Calculated properties

MACE-MPA-0 (machine-learned potential) gives C5Si3Ta2 (space group #156) a volume of 12 Å³ per atom.
GFN1-xTB (tight binding) gives Ge2Si3Sn (space group #156) (+0.75% uniaxial strain along [1-100]) a volume of 24 Å³ per atom.
r2SCAN meta-GGA gives ordered Sn0.5Si0.5O2 (space group #3) (-2% uniaxial strain along [010]) a volume of 14 Å³ per atom.
r2SCAN+D3(BJ) gives ordered Ta0.5Nb0.5WSe4 (space group #187) (-1% uniaxial strain along [11-20]) a volume of 21 Å³ per atom.